Calculated properties

r2SCAN meta-GGA gives Mg$_{2}$NiPd (No. 123) an ε$_{2}$ at 3 eV excluding the intraband (Drude) term of 8.5 and an ε$_{2}$ at 5 eV excluding the intraband (Drude) term of 3.9.

r2SCAN meta-GGA predicts that Ge$_{2}$NbNi$_{9}$ (No. 123) has an ε$_{2}$ at 0.5 eV excluding the intraband (Drude) term of 32, an ε$_{2}$ at 0.75 eV excluding the intraband (Drude) term of 62, an ε$_{2}$ at 1 eV excluding the intraband (Drude) term of 57, an ε$_{2}$ at 1.25 eV excluding the intraband (Drude) term of 62, an ε$_{2}$ at 1.5 eV excluding the intraband (Drude) term of 54 and an ε$_{2}$ at 2 eV excluding the intraband (Drude) term of 27.

r2SCAN meta-GGA predicts that CuAgGa2 (R3m) has an ε$_{2}$ at 0.5 eV excluding the intraband (Drude) term of 114, an ε$_{2}$ at 0.75 eV excluding the intraband (Drude) term of 66, an ε$_{2}$ at 1 eV excluding the intraband (Drude) term of 45, an ε$_{2}$ at 1.25 eV excluding the intraband (Drude) term of 25, an ε$_{2}$ at 1.5 eV excluding the intraband (Drude) term of 22 and an ε$_{2}$ at 2 eV excluding the intraband (Drude) term of 17.

r2SCAN meta-GGA predicts that Mo3Rh2N (P4132) has an ε$_{2}$ at 3 eV excluding the intraband (Drude) term of 25 and an ε$_{2}$ at 5 eV excluding the intraband (Drude) term of 11.